Computed values

As dangling bond (back-bonded to two Ga) near the Al2O3/As-terminated GaAs(001) interface, 0.7 Å into the GaAs from interface 1, the upper As-terminated (001) face of GaAs against Al2O3, total charge 0, reaction: among the atoms of As• + NH3, a step that breaks As-As, Al-N and N-H and forms As-N, As-H and Al-N by r²SCAN (remark: one path at one site in one model; a more direct path may be much lower; not checked against measurements) -> energy of the transition state relative to the neutral dangling bond alone and NH3 in the gas 2.02 eV